Simulation summary

Compound & Symmetry & Method & Remark & net magnetic moment μ [μB/atom] \\
\hline
CaCu3Ga2Sb2O12 & Pn-3 & DFT-r2SCAN & - & 0.1 \\
InY$_{4}$Se$_{6}$ & Cmcm & r2SCAN+rVV10 & - & 0.0 \\
TiLaNaO$_{4}$ & Cmc2$_{1}$ & DFT-HSE06 & - & 0.0 \\
In$_{6}$Pt$_{4}$La & I-42m & r2SCAN+rVV10 & - & 0.0 \\
Ir$_{31}$W & Pm-3m & DFT-r2SCAN & - & 0.0 \\
BiGdSe$_{3}$ & R3m & DFT-r2SCAN & - & 0.0 \\
FeSiB & Cmcm & DFT-r2SCAN & - & 0.8 \\
LT-PtTiGe & - & r2SCAN+rVV10 & - & 0.0 \\
Ga$_{5}$Ir$_{6}$Mg & Cmmm & DFT-r2SCAN & - & 0.0 \\
Bi$_{3}$TlSi$_{6}$O$_{18}$ & P3 & r2SCANh & - & 0.0 \\
V3Si2O8 & Cmce & DFT-HSE06 & - & 0.0 \\
spinel MoAg$_{2}$O$_{4}$ & - & DFT-HSE06 & - & 0.0 \\
Ca2AgSbO6 & P21/c & DFT-r2SCAN & - & 0.0 \\
Ho$_{2}$O$_{2}$S & P-3m1 & DFT-r2SCAN & 4f moments left out & 0.0 \\
SnSc$_{4}$O & C2/c & DFT-r2SCAN & - & 0.0 \\
V$_{2}$SiO$_{4}$ & Fd-3m & DFT-r2SCAN & - & 0.0 \\
ZnNi$_{2}$Fe$_{5}$Sb$_{16}$ & P2/m & DFT-r2SCAN & - & 0.0 \\
Hf$_{5}$Si$_{4}$ & P4$_{1}$2$_{1}$2 & SCAN & - & 0.0 \\
Au$_{7}$Ba$_{4}$SbF$_{32}$ & P1 & DFT-r2SCAN & - & 0.0 \\
Ga$_{2}$Sr$_{3}$O$_{6}$ & R3c & DFT-r2SCAN & - & 0.0 \\
Cr$_{4}$GeS$_{8}$ & F-43m & DFT-r2SCAN & - & 0.0 \\
Zr2Zn3Al & R-3m & r2SCAN+rVV10 & - & 0.0 \\
Al$_{8}$CoHf$_{2}$ & P4/mmm & DFT-r2SCAN & - & 0.0 \\
Ga$_{4}$Cu$_{4}$Sc$_{3}$ & Immm & DFT-r2SCAN & - & 0.0 \\